DFT results

| compound | space group | method | remark | wavenumber of the lowest-lying optical phonon at the Brillouin zone centre (negative if imaginary) [cm-1] |
|---|---|---|---|---|
| BaSrCdP2 | Cmc21 | r²SCAN | - | 66.44 |
| CrNiIrPt | Pmmm, No. 47 | HISS | doubtful | 134.1 |